Calculated properties

- amorphous In-Ga-Zn-O (In:Ga:Zn = 2:1:1), O atom (neighbours Ga at 1.88 Å (which has 4 O), Ga at 2.01 Å (4 O), Zn at 2.07 Å (4 O), In at 2.24 Å (5 O); 2.52 Å from the defect) at an O vacancy (charge +2; the missing O was bonded to 2 Ga and 1 Zn; nearest metals Ga at 1.8 Å, Zn at 1.9 Å, Ga at 2.7 Å, Ga at 2.7 Å and Ga at 3.4 Å): LAK on r2SCAN geometries (remark: such values missed their lab check; a learned potential made the glass) quadrupole coupling C_Q of ¹⁷O 3.15 MHz, field-gradient asymmetry η 0.60
- bcc-Mo Σ17(530)[001] STGB (solute: Sn), substituted for Mo, areal solute concentration 3.46 atoms/nm²: PBEsol + Landauer transport (remark: the same calculation in r2SCAN missed its lab check on pure metals' clean boundaries; may not be converged) specific resistance added to the clean boundary's 0.117 fΩ m², specific resistance 0.928 fΩ m², mean electron reflection probability 53.5 %, Landauer conductance per area 0.5760 ×10¹⁵ S/m²
- clean GaN(101̄0), F atom (bonded to W, and to Ga of the surface; F-W 2.07 Å, F-surface Ga 1.98 Å) of intact adsorbed WF6, θ = 1.01 nm⁻²: PBEsol ΔSCF on r2SCAN+rVV10 geometries (remark: not checked against measurements; partly dissociated, with a bond stretched by over 18%) core-level F 1s binding-energy shift (relative to F bonded to W in gaseous WF6) -2.86 eV
- gas-phase dissociative ionization e⁻ + YCp2Br → YCpBr + Cp⁺ + 2 e⁻: r2SCAN-D4//ωB97X-D3(BJ) (remark: not checked against measurements) thermochemical threshold energy at 0 K 12.60 eV
- sapphire (Al₂O₃), Ca–vacancy complex (Ca_{Al}–Va_{O}), ground-state structure at each charge state q: DFT (r2SCAN) (remark: the supercell may bias an open shell's anisotropy; not checked against measurements) lowest principal value of the elastic dipole (positive if it expands the crystal) (charge 0) 8.8 eV, middle principal value of the elastic dipole (positive if it expands the crystal) (charge 0) 14.8 eV, highest principal value of the elastic dipole (positive if it expands the crystal) (charge 0) 18.5 eV
- SiH₃Cl(ads) → SiH₂Cl(ads) + H(ads) on Si-terminated NiSi₂(111), CO-precovered at 7.8 nm⁻², A = 1.15 nm²: harmonic transition-state theory on RPBE//rev-vdW-DF2 (remark: the surface itself rearranges; the layer rearranges into a lower form than its reference; an adsorbed state may be short-lived; the layer has a lower arrangement that the search missed; counts from the reactant's rearranged layer; the layer is metastable; the reactant is unbound in this method, so this means little) log10 of the forward rate constant in s⁻¹ (200 °C) -1.9, log10 of the forward rate constant in s⁻¹ (300 °C) 0.5, log10 of the forward rate constant in s⁻¹ (400 °C) 2.2
- interstitial In in amorphous Ga₂O₃, charge state q = +1, lowest-energy site per supercell, averaged over supercells: DFT (r2SCAN) (remark: a learned potential made the glass; charge or spin leaves the guest in some cells) Bader charge of In 1.62 e, net spin moment 0.0 μB
- CH₃O(a) → HCHO(a) + H(a) on the Al-terminated (101̄1) face of Ni₂Al₃: r2SCAN+rVV10//rev-vdW-DF2 (remark: the same calculation in rev-vdW-DF2 missed its lab check; the saddle is mainly another motion than the bond's breaking) activation barrier from the adsorbed reactant 1.65 eV